{"formula": "TiN(111) capped by 1 ML O in the next-layer N positions, with one in three O bearing H", "case": "reaction O-H* + HfCl4 → O-HfCl3* + HCl at a full inhibitor layer of 3-hexyne (bound by hexyne + H* → C6H11*; 3.1 per nm²), less one molecule per cell,, 1.62 nm² cell", "xc": "optB88-vdW//r2SCAN+rVV10", "remark": "not checked against measurements", "ΔE_rxn (separated reactants → adsorbed products) [eV]": -0.79, "ΔE, separated reactants → separated products [eV]": -0.36}
{"formula": "bare Ru(10-10) surface", "case": "reaction MoCl5 → MoCl4* + Cl*, 0.92 nm² cell", "xc": "r2SCAN+rVV10", "remark": "r2SCAN+rVV10's magnetism here may be an artefact", "lower bound for the imaginary normal-mode frequency of the first-order saddle point [cm-1]": 92, "ZPE(TS) − ZPE(separated reactants) [eV]": 0.02}
{"formula": "OH-terminated amorphous HfO2 (6.7 OH nm⁻²)", "case": "reaction O-H* + Hf(NO3)4 → O-Hf(NO3)3* + HNO3 at a full inhibitor layer of bis(dimethylamino)dimethylsilane (bound by SiMe2(NMe2)2 + H* → SiC4H12N* + C2H7N; 1.7 per nm²), 1.19 nm² cell", "xc": "rev-vdW-DF2//r2SCAN+rVV10", "remark": "not checked against measurements; an unconfirmed saddle; one patch of a glass that a learned potential made", "apparent activation energy relative to the separated reactants [eV]": -0.57, "shift of the transition-state energy by the inhibitor, inhibited less uninhibited surface, each at its best site [eV]": 0.57}
{"formula": "methylated amorphous SiO2 as a model for SiOCH, with 2.8 Si–CH3 nm⁻² and 1.4 OH nm⁻²", "case": "reaction O-H* + Ni(dmap)2 → O-Ni(dmap)* + Hdmap (Ni(dmap)2 = bis(1-dimethylamino-2-propoxo)nickel), 1.45 nm² cell", "xc": "r2SCAN+rVV10", "remark": "one patch of a glass that a learned potential made; the slab may have a lower form", "ZPE(TS) − ZPE(separated reactants) [eV]": -0.08}
{"formula": "bare W(110) surface", "case": "reaction C4H11OSi* → CH3* + C3H8OSi* at a full inhibitor layer of methoxytrimethylsilane (bound by SiMe3(OMe) → SiC4H11O* + ½ H2; 2.7 per nm²), 1.48 nm² cell", "xc": "transition-state theory on r2SCAN+rVV10", "remark": "this method missed its lab check on layers' densities and losses; other bonds change too; some of the layer's molecules broke further as it was packed; the products may lie far above their lowest places; with estimated vibrations", "log10 of the net rate per site in s⁻¹ at 150 °C, for this reaction in the absence of competing ones": 0.7, "log10 of the net rate per site in s⁻¹ at 250 °C, for this reaction in the absence of competing ones": 3.0, "log10 of the net rate per site in s⁻¹ at 350 °C, for this reaction in the absence of competing ones": 4.7, "log10 of the net rate per site in s⁻¹ at 450 °C, for this reaction in the absence of competing ones": 5.8}
{"formula": "bare Cu(111) surface", "case": "reaction 2 C3H4F3S* → (C3H4F3S)2 at a full inhibitor layer of CF3C2H4SH (bound by CF3C2H4SH → C3H4SF3* + ½ H2; 6.1 per nm²), 1.48 nm² cell", "xc": "RPBE//r2SCAN+rVV10", "remark": "r2SCAN+rVV10 missed its lab check on layers' densities and losses", "reaction energy to the separated products [eV]": -2.40}